First-principles data

When a Ga atom (bonded to 5 O; 3.47 Å from the defect) at interstitial H (charge -1; as a hydroxyl; nearest metals Ga at 2.4 Å, Ga at 2.5 Å, Zn at 2.8 Å, Ga at 2.9 Å and Ga at 3.0 Å) in amorphous Ga-Zn oxide (Ga:Zn = 5:1) is calculated with HSE06 on r2SCAN geometries (remark: such values missed their lab check; a learned potential made the glass; metals trap two of the electrons; includes a lasting rearrangement of the glass), the ⁷¹Ga NMR quadrupolar coupling parameter C_Q is 7.2 MHz.